DFT results

TiMo5 [Cmmm] | r2SCAN meta-GGA | R at λ = 450 nm 58 % | R at λ = 550 nm 60 % | R at λ = 633 nm 62 % | R at λ = 650 nm 62 %
Rh₂ZrGa [No. 225] | r2SCAN meta-GGA | position of the reflectivity dip 530 nm | reflectance at the local minimum of the reflection spectrum 35 %
Pd2RhS2 [Ibam] | r2SCAN meta-GGA | plasma energy 3.25 eV | square root of the mean-square Fermi velocity 3.82 ×10⁵ m/s | ρλ 19.4 ×10⁻¹⁶ Ω m² | smallest principal plasma frequency 3.09 eV | largest principal plasma frequency 3.39 eV | ρλ product along the best axis 16.9 ×10⁻¹⁶ Ω m²
V₂PtN [No. 63] | r2SCAN meta-GGA | principal EFG component Vzz at the N site -0.55 ×10²¹ V/m² | N quadrupolar asymmetry parameter ηQ 0.96 | magnitude of the N quadrupole coupling constant 0.274 MHz | highest-frequency N NQR line 0.271 MHz
TiVP [No. 62] | r2SCAN meta-GGA | volume 13.4 Å^3/atom
Ba3PtGa2 [C2/c] | r2SCAN meta-GGA | enthalpy of formation -0.63 eV per atom
YbCuAs₂ [No. 129] | r2SCAN meta-GGA | density ρ 8.68 g/cm^3
Sr4Au3Al [Pmm2] | r2SCAN meta-GGA | calculated energy gap 0.00 eV
LaZn₂Sb₂ [No. 164] | r2SCAN+rVV10 | interband part of Im ε(ω) at a photon energy of 0.5 eV 19 | interband part of Im ε(ω) at a photon energy of 0.75 eV 24 | interband part of Im ε(ω) at a photon energy of 1 eV 9.5 | interband part of Im ε(ω) at a photon energy of 1.25 eV 11 | interband part of Im ε(ω) at a photon energy of 1.5 eV 11 | interband part of Im ε(ω) at a photon energy of 2 eV 15
Fr₂NaCoH₆ [No. 164] | r2SCAN meta-GGA | average QTAIM charge of Fr 0.80 e | average QTAIM charge of Na 0.82 e | average QTAIM charge of Co 0.46 e | average QTAIM charge of H -0.48 e
HfNb2Ir [F-43m] | r2SCAN meta-GGA | N_5d(EF) of Hf in states/(eV·Hf atom) 0.38 | N_4d(EF) of Nb in states/(eV·Nb atom) 0.90 | N_5d(EF) of Ir in states/(eV·Ir atom) 0.58
Fe₂InSnO₆ [No. 1] | HSE06 hybrid DFT | calculated smallest direct gap 1.41 eV | calculated Eg (with SOC) 1.31 eV
Ca₂Ag₂In₃ [No. 12] | r2SCAN meta-GGA | shear modulus 24.3 GPa | elastic modulus 63.1 GPa | negative ratio of transverse to axial strain 0.30 | density ρ 6.17 g/cm^3 | bulk modulus 52.0 GPa | AU 0.42
TaPd₂Cu [No. 59] | r2SCAN meta-GGA | enthalpy of formation -0.32 eV per atom
BaAg₂SiSe₃S [No. 8] | r2SCAN+rVV10 | principal EFG component Vzz at the Si site -0.93 ×10²¹ V/m² | Si quadrupolar asymmetry parameter ηQ 0.85 | principal EFG component Vzz at the S site 9.51 ×10²¹ V/m² | S quadrupolar asymmetry parameter ηQ 0.80 | magnitude of the S quadrupole coupling constant 16.0 MHz | highest-frequency S NQR line 8.78 MHz
Pd₆CuBi [No. 123] | r2SCAN meta-GGA | R at λ = 450 nm 61 % | R at λ = 550 nm 64 % | R at λ = 633 nm 65 % | R at λ = 650 nm 65 %